Calculated properties

Formula  System  Theory  Remark  Atoms-in-molecules (AIM) Bader charge of Ga [e]  Total Bader charge on the ligands [e]  Displacement of the Ga atom toward the vacuum [angstrom]  Smallest bond length linking the gallium atom to the surface [angstrom]  Number of unbroken bonds between the Ga atom and the surface
fluorinated β-Ga2O3(010) with 11.6 F/nm²  top Ga atom (originally bonded to 3 F and 2 O) carrying 2 OiPr (the surface has 2 F fewer), 1.37 nm² cell  r2SCAN+rVV10  a state may be metastable; the surface is metastable, as it has a lower form  2.02  -1.12  0.09  1.87  3